Simulation summary

Q: What does r²SCAN give for the (0001) NiRh3Ga2 surface (No. 164) (a half-occupied layer of Rh termination above Ga)?
A: The site-projected magnetic moment of the outermost Rh atoms is 0.42 μ_B and the site-projected magnetic moment of the outermost Ni atoms is 0.95 μ_B.

Q: What does r²SCAN give for a (01-12)-oriented surface of Y2(SO4)3 (diyttrium trisulfate) (No. 167) (O termination above SO2)?
A: The filled surface-state position with respect to the VB maximum is 0.60 eV, the empty surface state depth below EC is 0.21 eV and the isotropic surface stress f (tensile positive) is 0.6 N/m.

Task: estimate the r2SCAN with HSE06 band edges result for Si_S in olivine-type Mg2SiS4 (Wyckoff position 8d at (0.17, 0.52, 0.25)) (remark: further charges may be stable).
Answer: E(0/−1) - E_VBM 2.49 eV, E_CBM - E(0/−1) 1.54 eV, E(−1/−2) - E_VBM 3.46 eV and E_CBM - E(−1/−2) 0.57 eV

Q: What does HSE06 on a learned potential's paths give for calcium vacancy hopping in cubic pyrochlore calcium pyrotantalate (ion charge: 2, path: the easiest)?
A: The migration barrier Em is 2.05 eV.

Q: What does r²SCAN give for the Ni–Si antisite pair in Sc2Ni2Si3 (No. 63) (charge: 0)?
A: The formation energy of a close antisite pair is 0.58 eV.

Task: estimate the HSE result for a (11-20)-oriented surface of HgO (mercury monoxide) (No. 154) (O termination above 2 Hg, from the bulk band edges).
Answer: EA 5.08 eV

Task: estimate the r²SCAN result for Vac_O (q = 0) in Ba4In6O13 (No. 45) (8c position, (x, y, z) = (0.13, 0.13, 0.5), oxygen-rich environment).
Answer: E_form 3.16 eV

Task: estimate the r2SCAN+rVV10 with HSE06 band edges result for S on Si's site in Tl2SiS3 (P-1).
Answer: E(−1/−2) - E_VBM 1.54 eV, E_CBM - E(−1/−2) 1.10 eV, E(−2/−4) - E_VBM 1.88 eV and E_CBM - E(−2/−4) 0.76 eV